DFT results

Q: What does HSE06 on r²SCAN geometries give for an In atom (neighbours O at 2.09, 2.13, 2.24, 2.26, 2.27 and 2.29 Å; nearest metal Ga at 3.07 Å; 4.62 Å from the defect) at an O vacancy (charge +1; the missing O was bonded to 3 In; nearest metals In at 1.8 Å, In at 2.3 Å, In at 2.4 Å, Ga at 2.9 Å and Ga at 3.5 Å) in InGaZnO4 (amorphous, quench rate = 3 K/ps) (remark: not checked against measurements; a learned potential made the glass; it may ionize in a larger cell; this method's Ga and In couplings were 30 to 70% too small in two measured radicals; the isotropic part lacks core polarization; this form is never the stable one in HSE06)?
A: The ¹¹⁵In isotropic hyperfine coupling constant is 130 MHz, the ¹¹⁵In HFCC (smallest-magnitude principal component) is 128 MHz, the ¹¹⁵In HFCC (intermediate-magnitude principal component) is 128 MHz and the A_max(¹¹⁵In) (hyperfine principal value of largest magnitude) is 133 MHz.